Simulation summary

With PBE0-D3(BJ)//ωB97X-D3(BJ), we obtain for the gas-phase dissociative ionization e⁻ + MeCN → CN + CH3⁺ + 2 e⁻ (parent molecule: acetonitrile) a thermochemical threshold energy at 0 K of 15.40 eV. With CCSD(T)//ωB97X-D3(BJ), we obtain for the gas-phase dissociative ionization e⁻ + CoCl(NH2) → Co(NH2) + Cl⁺ + 2 e⁻ (remark: not checked against measurements) a thermochemical threshold energy at 0 K of 17.50 eV.